Calculated properties

When Cl1 F1 Li2 in P4/mmm is calculated with PBE (remark: without LO-TO splitting), the highest zone-center phonon is 476 cm⁻¹.
We ran PET-OMAD-S (machine-learned potential) on Ga4 N2 P1 Sb1 in I-42m (remark: without LO-TO splitting) and found that its highest zone-center phonon is 477 cm⁻¹.